Q: What does r2SCAN give for CaGa2IrPt [P4/nmm]?
A: The L* (CIELAB colour) is 82, the redness (a*) is -3, the CIELAB b* is 3 and the chroma (C*ab) is 4.

Task: estimate the r2SCAN result for Al3MoZr4 [P4/mmm].
Answer: L* (CIELAB colour) 80, redness (a*) -3, CIELAB b* 2 and chroma (C*ab) 3

Task: estimate the r2SCAN result for Ba2Ge2In3 [C2/m].
Answer: L* (CIELAB colour) 82, redness (a*) -1, CIELAB b* 4 and chroma (C*ab) 4

Task: estimate the r2SCAN result for Ag3SiSr [P4/nmm].
Answer: L* (CIELAB colour) 83, redness (a*) -6, CIELAB b* 2 and chroma (C*ab) 6

Task: estimate the r2SCAN result for BaCaPdSi3 [Fmmm].
Answer: L* (CIELAB colour) 66, redness (a*) 3, CIELAB b* -1 and chroma (C*ab) 3

Q: What does r2SCAN give for AsCaPd2 [Pnma]?
A: The L* (CIELAB colour) is 72, the redness (a*) is 5, the CIELAB b* is -1 and the chroma (C*ab) is 5.

Q: What does r2SCAN give for Mg2Pd9Ti [P4/mmm]?
A: The L* (CIELAB colour) is 85, the redness (a*) is 0.00, the CIELAB b* is 7 and the chroma (C*ab) is 7.

Task: estimate the r2SCAN result for Ga4Pd3SiSr2 [P-4m2].
Answer: L* (CIELAB colour) 85, redness (a*) -6, CIELAB b* 9 and chroma (C*ab) 11